DFT results

When orthorhombic Ag2SO4 (space group Fddd) is calculated with DFT-r2SCAN, the largest phonon frequency in the Brillouin zone is 1122 cm⁻¹, the frequency of the highest longitudinal optical (LO) mode at the Γ point is 1122 cm⁻¹, the ⟨ωph⟩ is 386 cm⁻¹, the ΘD from the first moment of the phonon DOS is 740 K, the largest gap in the phonon spectrum is 338 cm⁻¹ and the ZPVE is 71.7 meV per atom.

When CsPt2Se3 (space group R-3m) is calculated with r2SCAN+rVV10, the minimum Pt–Se interatomic distance is 2.45 Å and the minimum Cs–Pt interatomic distance is 3.55 Å.